Computed values

compound & symmetry & functional & mean interband ε2 from 800 to 2500 nm \\
\hline
FePt6Ag & P4/mmm & DFT (r2SCAN) & 64 \\
Y2NiPtC & P4/mmm & DFT (r2SCAN) & 18 \\
IrTiGe & P6̄2c, no. 190 & DFT (r2SCAN) & 26 \\
Pd4Cu2Au5 & C2/m & DFT (r2SCAN) & 28 \\